r2SCAN ΔSCF on r2SCAN+rVV10 geometries gives a C atom (in C7H13N2Zr; bonded to 3 H and N; one of 2 alike) of the adsorbed product of the step O-Zr(C5H5)(NMe2)2* + NH3 → O-Zr(C5H5)(NH2)(NMe2)* + HNMe2 (earlier: ZrCp(NMe2)3 binds at O-H and loses NMe2 as HNMe2) on α-cristobalite SiO2(101) with 4.9 single silanols per nm² (coverage 0.61 per nm²) (remark: not checked against measurements; the product may have lower forms) a core-level C 1s binding-energy shift (relative to C bonded to 3 H and N in gaseous ZrCp(NMe2)3) of 0.47 eV.
r2SCAN predicts that Cd on Si's site at the Lomer edge dislocation in Si (space group Fd-3m) (Burgers vector 1/2⟨110⟩, line along ⟨110⟩, glide plane (001), core structure: 5/7 ring, one defect per 15.4 Å of line) (remark: this method missed its lab check; the crystal between the cell's cores is strongly sheared) has a binding energy to the dislocation (positive if they attract, Fermi level 0.21 eV above the valence band) of 1.68 eV and a binding energy to the dislocation (positive if they attract, Fermi level 0.54 eV above the valence band) of 1.82 eV.
spin-polarized r2SCAN+rVV10 on geometries relaxed without spin predicts that a shorted capacitor of wurtzite Al0.86Sc0.14N (0001) between WSi2(110) electrodes (8 cation planes thick, ordered alloy with zigzag chains of the rarer cation, tetragonal WSi2 strained to fit the film, abrupt single-domain model) (remark: the same calculation in r2SCAN+rVV10 missed its lab check; the electrode is strained by up to 7.7%; an electrode reconstructed; includes any change in the interface's bonding) has a change in the electron barrier on polarization switching (pointing away from the electrode minus toward it) of -0.41 eV.
r2SCAN predicts that an O atom (bonded to 2 In and 1 Zn at 1.93 to 2.14 Å) in a-InZnO (In:Zn = 2:1) (no defects, quench #3) (remark: such values missed their lab check; a learned potential made the glass) has a quadrupole coupling C_Q of ¹⁷O of 4.95 MHz and a field-gradient asymmetry η of 0.52.
r2SCAN+rVV10 on rev-vdW-DF2 geometries predicts that an ordered monolayer of the phosphonic acid C8H19O3P (R-PO(OH)2 → RPO3H* + ½ H2, R = octyl) on bare Rh(111) (4.02 molecules per nm², 1 per cell) (remark: this kind of calculation missed its lab check; such changes were mostly too negative) has a change in work function on coating of -1.54 eV.
r2SCAN+rVV10 gives a single W adatom on Al(111) with In in a quarter of its top layer (remark: the adatom is metastable, as it's lower once it enters or rearranges the surface; functionals disagree on its spin; the added element's arrangement is assumed) an energy change on exchange with a surface atom of -3.227 eV.
DD-r2SCAN gives a La_Ca-La_Ca pair in fluorite CaF2 (lowest-energy configuration for each charge state) (remark: the supercell may bias an open shell's anisotropy; not checked against measurements) a slope of the formation energy with tensile biaxial strain in the (001) plane (charge +1, Fermi level at the valence band top, minimum over orientations) of -201 meV/%, a slope of the formation energy with tensile biaxial strain in the (001) plane (charge +1, Fermi level at the valence band top, maximum over orientations) of -151 meV/%, a slope of the formation energy with tensile strain under uniaxial stress along [110] (charge +1, Fermi level at the valence band top, minimum over orientations) of -58 meV/% and a slope of the formation energy with tensile strain under uniaxial stress along [110] (charge +1, Fermi level at the valence band top, maximum over orientations) of -26 meV/%.
HSE06 on r2SCAN geometries predicts that an O atom (bonded to 1 In, 1 Ga and 1 Zn; 2.81 Å from the defect) at an O vacancy (charge 0; the missing O was bonded to 2 In and 2 Zn; nearest metals Zn at 1.5 Å, In at 1.9 Å, In at 2.3 Å, Zn at 2.3 Å and Zn at 3.5 Å) in amorphous indium gallium zinc oxide with an atomic ratio of In:Ga:Zn = 3:1:1 (remark: such values missed their lab check; a learned potential made the glass; it may ionize in a larger cell; the sign means little, as η is near 1) has a quadrupole coupling C_Q of ¹⁷O of -3.09 MHz.